r2SCAN gives a (10-10) slab of tungsten monocarbide (WC) (P63mc) (slab thickness = 10.8 Å) a surface energy of 1.77 J/m2. Measurements on WC (P-6m2) find a mean surface energy of 2.8 J/m².
PBEsol predicts that Ca2MgP2O8 (R-3m) has a static permittivity of 31.2.
RPBE predicts that a (110) slab of Heusler MnAu2Al (slab thickness = 4.5 Å) (remark: doubtful: it includes the strain energy of another functional's geometry) has a surface energy of 0.72 J/m2.
PBEsol predicts that ordered CdZr0.5Ti0.5O3 (R3) has a computed band gap of 2.20 eV.
PET-OMAD-S (machine-learned potential) predicts that ordered Al0.5In0.5P (Cm) has a volume of 22.8 Å³/atom.
WC gives AuCuSn2 (Pnnm) (remark: doubtful: it includes the strain energy of another functional's geometry) an energy of formation of -0.05 eV/atom.
HSE06 gives Pb3ZrTi2O9 (Pmm2) a computed widest gap near the Fermi level of 3.547 eV and a computed gap between filled and empty levels of 3.547 eV.
PBE predicts that a (010)-cut slab of ordered Zr0.5Ti0.5Si (slab thickness of about 14 Å, indexed in the ordered cell, Zr atoms nearest the surface replaced with Ta) has a work function of 3.52 eV.
PBEsol gives demicheleite-(I) (bismuth thioiodide) a mean electron mass of 0.30 m_e.
PBEsol predicts that In3PAsSb (Cm) has a bulk modulus of 54 GPa.
PBEsol gives the (110) surface of L10 CoPt (P4/mmm) (7.5 Å film) a surface energy of 2.57 J/m2.
PBEsol predicts that a (11-20) slab of Ga2AlP2As (P3m1) (slab thickness = 9.8 Å) has an electron affinity of 4.53 eV.